| formula | space group | system | method | result |
|---|---|---|---|---|
| tetragonal AgInSe₂ | - | (1 1 0) face, 4.4 Å thick | PBE | ⟨dNN⟩ 2.558 Å; film thickness t from the outermost nuclear positions 3.199 Å; minimum atomic pair distance r_min 2.548 Å |
| Ti4CN3 | R-3m | (11-20) surface, 4.5 Å film | r²SCAN | ⟨dNN⟩ 2.059 Å; film thickness t from the outermost nuclear positions 3.148 Å; minimum atomic pair distance r_min 2.020 Å |
| ZnGeAs₂ | R3m | (112̄0) face, 4.0 Å thick | PBEsol | ⟨dNN⟩ 2.368 Å; film thickness t from the outermost nuclear positions 2.842 Å; minimum atomic pair distance r_min 2.357 Å |
| TiNbGe2Si2 | C2 | (100) surface, 6.4 Å film | PBEsol | ⟨dNN⟩ 2.579 Å; film thickness t from the outermost nuclear positions 4.450 Å; minimum atomic pair distance r_min 2.504 Å |
| B2AlP2As | P3m1 | (11-20) surface, 7.0 Å film | PBE | ⟨dNN⟩ 2.019 Å; film thickness t from the outermost nuclear positions 6.218 Å; minimum atomic pair distance r_min 1.906 Å |
| TiMoSi2 | P21/m | (010) surface, 8.0 Å film | PBEsol | ⟨dNN⟩ 2.459 Å; film thickness t from the outermost nuclear positions 6.175 Å; minimum atomic pair distance r_min 2.388 Å |
| ordered Cd₀.₅Hg₀.₅S₀.₅Se₀.₅ | R3m | (112̄0) face, 6.4 Å thick | r²SCAN | ⟨dNN⟩ 2.533 Å; film thickness t from the outermost nuclear positions 4.684 Å; minimum atomic pair distance r_min 2.486 Å |
| ZnSnPAs | R3m | (112̄0) face, 8.3 Å thick | PBE | ⟨dNN⟩ 2.468 Å; film thickness t from the outermost nuclear positions 7.022 Å; minimum atomic pair distance r_min 2.416 Å |
| MgSnSTe | R3m | (112̄0) face, 6.1 Å thick | LDA | ⟨dNN⟩ 2.609 Å; film thickness t from the outermost nuclear positions 5.041 Å; minimum atomic pair distance r_min 2.465 Å |
| AlBAs2 | - | (11-20) film, about 9 Å thick ({110} on the underlying cubic axes), with Sb for the outermost As | PBE | ⟨dNN⟩ 2.187 Å; separation of the outermost nuclei along the surface normal 8.951 Å; nearest-neighbour distance from a substitution site to the rest of the slab 2.262 Å |
| NbPt₂ | Immm | (0 1 0) face, 9.9 Å thick | PBEsol | ⟨dNN⟩ 2.741 Å; film thickness t from the outermost nuclear positions 7.907 Å; minimum atomic pair distance r_min 2.702 Å |
| MgPb | P4/mmm | (1 1 0) face, 13.1 Å thick | PBE | ⟨dNN⟩ 3.211 Å; film thickness t from the outermost nuclear positions 10.41 Å; minimum atomic pair distance r_min 3.185 Å |